1. cubic niobium (Nb) [Im-3m, cubic], beryllium interstitial (Be_i): r2SCAN Bader charge of Be 0.05 e, magnetic moment of Be 0 μB, relaxation volume 13.1 Å³, shortest Be-Nb distance 2.21 Å
2. orthorhombic dimolybdenum carbide (Mo2C) [Pbcn, orthorhombic], beryllium diffusion by exchange with a vacancy, on Mo's site, paired with a vacancy of Mo, axes a < c < b: r2SCAN Bader charge of Be (in the lowest state) 1.61 e, magnetic moment of Be (in the lowest state) 0 μB, relaxation volume (in the lowest state) -8.8 Å³, shortest Be-C distance (in the lowest state) 1.92 Å
3. wurtzite aluminum nitride [P6_3mc, hexagonal], sulfur–beryllium complex (SN–BeAl), charge 0, atom: Be with 3 N at 1.76 to 1.77 Å and 1 S at 2.12 Å, part of the defect: r2SCAN Bader charge of Be (ground state) 1.69 e
4. wurtzite BeO [P63mc], Li on Be's site next to a vacancy of O, charge +1: r2SCAN Bader charge of Be (mean over 2 atoms 3.4 Å from the defect's centre) 1.72 e, Bader charge of O (mean over 2 atoms 3.4 Å from the defect's centre) -1.73 e, Bader charge of O (one atom 4.6 Å from the defect's centre) -1.73 e